r²SCAN+U predicts that Ba2 Mn3 O12 Rb2 Te1 (P-3m1, No. 164) has a formation energy from the elements of -2.08 eV/atom.

r²SCAN predicts that O1 S1 Si1 (C2, No. 5) has a formation energy from the elements of -1.83 eV/atom.